Computed values

With r2SCAN + transition-state theory with r2SCAN vibrations, we obtain for Al4Ca (space group I4/mmm) (at stoichiometry) (remark: this method missed its lab check on diffusion in compounds; a lower path may exist) an activation energy for net-transport (non-tracer) diffusion of Ca along the c axis at 300 °C of 4.49 eV, a log₁₀ of the c-axis Ca diffusivity for net mass transport (not the tracer diffusivity) in cm²/s at 100 °C of -58.9, a log₁₀ of the c-axis Ca diffusivity for net mass transport (not the tracer diffusivity) in cm²/s at 300 °C of -37.9, a log₁₀ of the c-axis Ca diffusivity for net mass transport (not the tracer diffusivity) in cm²/s at 400 °C of -32.0, a pre-exponential factor of the net-transport (non-tracer) diffusion coefficient of Ca along the c axis of 40 cm²/s and a c-axis diffusion activation volume of Ca for net transport, not tracer diffusion of 1.97 atomic volumes.